Calculations on the reaction GaH(g) → GaH* (adsorption of a growth species) on bare AlN(10-10) surface (1.23 nm² cell) with ωB97M-V//r2SCAN+rVV10 (remark: not checked against measurements) yield a ΔE_ads (negative when energetically favorable) of -2.28 eV.
With r2SCAN+rVV10, we obtain for one H2O molecule on free-standing monolayer h-BN with a divacancy (remark: r2SCAN+rVV10 missed its lab check on the few such cases measured; the molecule can also react with the sheet) an E_ads (physisorption, negative = bound) of -0.272 eV.
Calculations on AlMe3 adsorbed on TiN(111), with a full layer of F in the places of the next N (coverage 1.08 per nm², intact) with vdW-DF2 (remark: not checked against measurements; an idealized termination) yield an adsorption energy relative to ½ Al2Me6 of -0.26 eV.
With HSE06-D3//r2SCAN+rVV10, we obtain for AlMe3 adsorbed on chlorinated α-Al2O3(0001), with 5.1 terminal Cl and 5.1 bridging OH per nm² (coverage 0.73 per nm², intact) (remark: not checked against measurements; at best metastable, as a reacted form is lower in r2SCAN+rVV10) an adsorption energy relative to ½ Al2Me6 of -0.08 eV.
With r2SCAN+rVV10, we obtain for Al(CH3)2Cl/Cu2O(111) (clean surface) (coverage 0.81 per nm², intact) (remark: not checked against measurements; the surface is metastable, as it has a lower form; at best metastable, as a reacted form is lower in r2SCAN+rVV10) a binding energy relative to ½ (Me2AlCl)2 in the gas phase (negative = more stable than the free molecule) of -2.09 eV.
Calculations on the phosphorus atom adsorbed on the (111) surface of aluminum (2.0 P atoms/nm², most stable site) with BEEF-vdW on rescaled rev-vdW-DF2 geometries (remark: the same calculation in rev-vdW-DF2 missed its lab check on pure metals) yield an Ead of P with μ_P = E(PH3) − (3/2) E(H2) (gas-phase molecules, negative if exothermic) of -0.97 eV.
With r2SCAN+rVV10, we obtain for AlMe3 adsorbed on bare θ-TaN(0001), ending in Ta (coverage 1.12 per nm², intact) (remark: this method missed its lab check; the surface is metastable, as it has a lower form; at best metastable, as a reacted form is lower in r2SCAN+rVV10) an adsorption energy relative to ½ Al2Me6 of -2.03 eV.
Calculations on dimethylaluminum chloride on clean Ag(111) (coverage 0.87 per nm², intact) with rev-vdW-DF2 (remark: the same calculation in r2SCAN+rVV10 missed its lab check) yield a binding energy relative to ½ (Me2AlCl)2 in the gas phase (negative = more stable than the free molecule) of -0.13 eV.
Calculations on AlMe3 adsorbed on α-quartz SiO2(10-10) with 7.6 vicinal silanols per nm² (coverage 0.76 per nm², intact) with HSE06-D3//r2SCAN+rVV10 (remark: the same calculation in r2SCAN+rVV10 missed its lab check) yield an adsorption energy relative to ½ Al2Me6 of -0.62 eV.
With rev-vdW-DF2, we obtain for atomic H on the stepped Ru(10-15) surface (1.0 H atoms/nm², most stable site) (remark: this method missed its lab check on pure metals) a H binding energy on the surface relative to half a gas-phase H2 molecule (negative if exothermic) of -0.66 eV.
With rev-vdW-DF2//r2SCAN+rVV10, we obtain for AlCl3 adsorbed on hydroxylated m-ZrO2(001), 7.5 bridging OH nm⁻² (coverage 0.93 per nm², intact) (remark: not checked against measurements) an Ead referenced to 0.5 Al2Cl6 of -1.78 eV.
Calculations on AlCl3 adsorbed on hydroxylated monoclinic HfO2(-111), with 2.3 terminal OH and 2.3 bridging OH per nm² (coverage 0.76 per nm², intact) with HSE06-D3//r2SCAN+rVV10 (remark: not checked against measurements) yield an Ead referenced to 0.5 Al2Cl6 of -2.95 eV.